Calculated properties

gaseous TaCl4(NiPr2), name: tetrachloro(diisopropylamido)tantalum by ωB97M-V//ωB97X-D3(BJ) (remark: not checked against measurements) -> vertical ionization energy 9.19 eV, vertical EA 1.78 eV, EA_adiab 2.07 eV, anion vertical electron detachment energy (VEDE) 2.31 eV
gaseous PPhCl2, name: dichloro(phenyl)phosphine by CCSD(T)//ωB97X-D3(BJ) (remark: not checked against measurements) -> vertical ionization energy 9.55 eV, IE_ad 8.68 eV, vertical EA 0.03 eV, EA_adiab 1.09 eV, anion vertical electron detachment energy (VEDE) 3.50 eV